Calculated properties

Formula, Space group, Case, Functional, Remark, Result, lab value
2H-gallium(III) antimonide, -, -, LDA, -, shear modulus (VRH average) 33.51 GPa; Young's modulus (Voigt–Reuss–Hill average) 83.78 GPa; single-crystal elastic constant C11 105.8 GPa; single-crystal elastic constant C12 36.28 GPa; single-crystal elastic constant C13 23.86 GPa; single-crystal elastic constant C33 123.0 GPa, "GaSb (phase not stated): shear modulus 34.2 GPa (isotropic average); GaSb (sphalerite, F-43m): Young's modulus 76 GPa"
AlGa3P3As, Cm, -, MACE-MPA-0 (machine-learned potential), -, formation energy -0.45 eV/atom, -
GaAl4N5, Imm2, -, LDA, -, calculated energy gap 3.12 eV, -
Fe2PtNi, Pmmm, +3% biaxial strain in the (001) plane, PBEsol, -, lattice constant a 2.694 Å; unit-cell edge length b 3.721 Å; unit-cell parameter c 5.067 Å; ρ_calc 11.95 g cm⁻³; ⟨d_NN⟩ 2.471 Å; distance from platinum to the closest atom in its first coordination shell 2.534 Å, -
Sr6Co2Rh3O15, R32, -, PBE+U, -, lattice constant a 9.657 Å; unit-cell parameter c 13.06 Å, -
SnSi2O6, C222, using the GeSi2O6 cell parameters, mBJ, -, electron band mass 0.88 m_0, -
LiAgNiTe2, C2/m, -, PET-OMat-S (machine-learned potential), -, formation energy -0.08 eV/atom, -
CaBaHfZrO6, Pm, uniaxial strain ε = +3% along [100], TPSS, -, calculated energy gap 3.82 eV, -
WSSe, P-3m1, +1.2% uniaxial strain along [1-100], GFN1-xTB (tight binding), -, energy relative to the unstrained structure 1.456 meV atom⁻¹; uniaxial tensile stress (negative in compression) 2.140 GPa, -
Mo2Co, Fm-3m, at 16 GPa, PBEsol, -, cell volume per atom 14.3 Å³/atom, -
GaB2As2P, Amm2, -, r2SCAN, doubtful: it includes the strain energy of another functional's geometry, formation energy 0.25 eV/atom, -
AlBN2, P-4m2, "+2% biaxial strain in (110), no Poisson relaxation", PBEsol, -, calculated energy gap 2.92 eV, -